DFT results

[HISS] Al3IrTa2 (space group #194): density of states within about 0.4 eV of the Fermi level = 0.414 states/eV per atom
[SOGGA] IrTi2Ge2 (space group #128): density of states within about 0.4 eV of the Fermi level = 0.672 states/eV per atom
[r2SCAN meta-GGA] NiCo4Si10 (space group #139), iridium atom occupying a cobalt lattice site (Ir(Co)) (site 2 of 2), with 12.5% iridium: density of states within about 0.4 eV of the Fermi level = 0.254 states/eV per atom
[DFT (PBEsol)] Pt2LaMgCa (space group #22): density of states within about 0.4 eV of the Fermi level = 0.539 states/eV per atom, energy of mixing from Mg2LaPt2 and Ca2LaPt2 in the I4/mmm structure = 6.833 meV/atom
[HSE12s] Ga4Ag8Sr (space group #12), neutral silver vacancy (V(Ag)) (14-fold site), simulation box of 26 atoms: density of states within about 0.4 eV of the Fermi level = 0.272 states/eV per atom
[vdW-DF-cx] monoclinic IrBaO3 (space group #12), chlorine atom occupying an oxygen lattice site (Cl(O)) (site 1 of 6), sublattice concentration 1/18: density of states within about 0.4 eV of the Fermi level = 0.475 states/eV per atom, spin polarisation near the Fermi level = -0.98 %, net spin moment of the cell = 0.220 μB, largest spin moment on one atom = 0.097 μB
[SCAN+rVV10] Pd5Mn (space group #38), neutral manganese-on-palladium antisite (Mn(Pd)) (site 3 of 3), simulation box of 36 atoms: density of states within about 0.4 eV of the Fermi level = 1.001 states/eV per atom, spin polarisation near the Fermi level = -1.97 %, net spin moment of the cell = 5.536 μB, largest spin moment on one atom = 4.147 μB
[r2SCAN meta-GGA] PtNiZr2 (space group #26): density of states within about 0.4 eV of the Fermi level = 0.765 states/eV per atom, shear modulus (Hill average) = 41.54 GPa, Young's modulus (Hill average) = 114.8 GPa, Poisson's ratio (Hill average) = 0.381, longitudinal speed of sound in a polycrystal = 4.635 km/s, transverse speed of sound in a polycrystal = 2.029 km/s